Calculated properties

According to r2SCAN+rVV10, bare Mo(110) following fluorine adsorption, 14.3 × 10¹⁴ cm⁻² F added (surface area of 0.84 nm² per cell) has a broken backbonds per supercell of 0.0.

According to r2SCAN+rVV10, the initially clean wurtzite ZnO(10$\bar{1}$0) surface after adsorption of 11.9 H atoms per nm² (surface area of 1.34 nm² per cell) has a broken backbonds per supercell of 0.0.

According to r2SCAN+rVV10, HCl-covered hydroxylated α-Al$_{2}$O$_{3}$(0001) (bridging OH 15.3 nm⁻², HCl 1.5 nm⁻²) (surface area of 1.37 nm² per cell) has a broken backbonds per supercell of 0.0.

At the r2SCAN+rVV10 level, mixed H/Cl-terminated Si(100)-(2×1), made from the one-H-per-dimer-atom surface by replacing 0.8 H per nm² with Cl (surface area of 1.18 nm² per cell) shows a broken backbonds per supercell of 0.0.

According to r2SCAN+rVV10, a rearranged form of bare β-Ga2O3(010), after replacing 10.2 O per nm² by S (surface area of 1.37 nm² per cell) (remark: a rebuilt layer, which a real surface needn't reach) has a broken backbonds per supercell of 2.

At the r2SCAN+rVV10 level, rearranged clean β-Si$_{3}$N$_{4}$(0001) following N → 3 Cl substitution at 0.7 sites/nm² (surface area of 1.50 nm² per cell) (remark: a rebuilt layer, which a real surface needn't reach) shows a broken backbonds per supercell of 2.

According to r2SCAN+rVV10, bare Ru(0001) following hydrogen adsorption, 15.9 × 10¹⁴ cm⁻² H added (surface area of 0.76 nm² per cell) has a broken backbonds per supercell of 0.0.

According to r2SCAN+rVV10, NiAl (110) surface, bare before adsorption, with 17.3 × 10¹⁴ S atoms/cm² adsorbed (surface area of 0.92 nm² per cell) (remark: a rebuilt layer, which a real surface needn't reach; r2SCAN+rVV10's magnetism here may be an artefact) has a broken backbonds per supercell of 45.

At the r2SCAN+rVV10 level, the hydroxylated monoclinic HfO$_{2}$($\bar{1}$11) surface bearing 2.3 terminal OH/nm² and 2.3 bridging OH/nm², after 4.6 OH/nm² were substituted by Br (surface area of 1.31 nm² per cell) shows a broken backbonds per supercell of 0.0.

According to r2SCAN+rVV10, pristine rutile TiO$_{2}$(110) after substitution of 2 Br for each of 5.2 O/nm² (surface area of 1.15 nm² per cell) (remark: a rebuilt layer, which a real surface needn't reach; sensitive to the slab's thickness) has a broken backbonds per supercell of 8.

At the r2SCAN+rVV10 level, α-quartz SiO2(0001) with 9.7 geminal silanols per nm², after replacing 6.3 OH per nm² by Cl (1.44 nm² cell) shows a broken backbonds per supercell of 0.0.

According to r2SCAN+rVV10, initially bare Al(111), after adsorbing 4.8 S per nm² (0.83 nm² cell) has a broken backbonds per supercell of 0.0.

At the r2SCAN+rVV10 level, AlN(10$\bar{1}$0) (initially clean) + 9.7 HCl(ads) per nm² (surface area of 0.93 nm² per cell) (remark: a rebuilt layer, which a real surface needn't reach) shows a broken backbonds per supercell of 3.

According to r2SCAN+rVV10, TiN(111), with a full layer of O in the places of the next N, after adsorbing 12.9 F per nm² (0.93 nm² cell) (remark: a rebuilt layer, which a real surface needn't reach) has a broken backbonds per supercell of 18.

At the r2SCAN+rVV10 level, structurally rearranged OH-functionalized amorphous InGaZnO$_{4}$ that has adsorbed 3.4 HCl molecules per square nanometer (surface area of 1.16 nm² per cell) (remark: a rebuilt layer, which a real surface needn't reach; one patch of a glass that a learned potential made) shows a broken backbonds per supercell of 4.

According to r2SCAN+rVV10, fluorinated bixbyite In2O3(111), with 3.4 bridging F per nm², after replacing 1.1 O per nm² by 2 F each (1.78 nm² cell) has a broken backbonds per supercell of 0.0.

At the r2SCAN+rVV10 level, the GaN (0001) face bearing H$_{2}$O on one in four first-layer Ga atoms and OH on all the others, once it has adsorbed 3.8 HF/nm² (surface area of 1.05 nm² per cell) (remark: a rebuilt layer, which a real surface needn't reach; the polar slab has an unscreened field; the starting surface has a lower form) shows a broken backbonds per supercell of 3.

According to r2SCAN+rVV10, initially clean Ge(100)-p(2×2) with buckled dimers after adsorption of 0.8 HCl molecules per nm² (surface area of 1.28 nm² per cell) has a broken backbonds per supercell of 0.0.